DFT results

Formula, Symmetry, Theory, Remark, "E_mix (ref. Sr₂AlNbO₆ and Ba₂AlNbO₆, both P4/mmm) [meV/atom]"
BaSrAlNbO₆, "I4/mmm, #139", DFT (PBE), doubtful: it includes the strain energy of another functional's geometry, 5.931